Computed values

Formula	Symmetry	Method	Remark	Magnetic moment [μB/atom]
intermetallic LiPt₂Ga	Fm3̄m	r²SCAN	-	0.00
Lu4O4TeSe	P4/mmm	rev-vdW-DF2	-	0.00
magnesium chromium hafnium nitride (MgCr₂HfN₄)	P2/m	HSE	-	0.00
ZrOS	P3m1	HSE06+D3	-	0.00
yttrium manganese telluride (Y₃MnTe₆)	R3	GGA-PBE	-	0.40
VSBr	Pmmn	r²SCAN	the magnetic order is undecided	0.67
PbHg₂Se₂Cl₂	I2₁2₁2₁	GGA-PBE	-	0.00
potassium manganese fluoride (K₂Mn₃F₁₂)	C2/m	r2SCAN+U	the magnetic order is undecided	0.65
Cs3Ag3Sb2	R-3m	HSE	-	0.00
ZrCr2H	C2/m	GGA-PBE	-	0.00
RbCu₂IBr₂	Cmcm	r2SCAN+rVV10	-	0.00
intermetallic La₂MnNi₃	R3̄m	r²SCAN	-	0.57